DFT results

Formula, Symmetry, Functional, Remark, Result
V₃AgO₈, P3̄m1, HSE06, -, calculated direct band gap 2.00 eV; calculated E_gap with SO coupling 1.89 eV
TbO₂H₂Cl, P2₁/m, HSE06, 4f levels left out, calculated direct band gap 6.22 eV
C11H8Br2, P21, HSE06, -, calculated direct band gap 3.26 eV; calculated E_gap with SO coupling 3.03 eV
UAu₂K₂Se₄, C2/m, HSE06, -, calculated direct band gap 1.21 eV
MoNaSiO₅, C2/c, HSE06, -, calculated direct band gap 1.30 eV
Bi2MoSbO8, Cmmm, HSE06, -, calculated direct band gap 2.14 eV
PdAg₂LiCl₆, P1, HSE06, -, calculated direct band gap 1.74 eV
barium nickel vanadate, R3̄, HSE06, -, calculated direct band gap 4.20 eV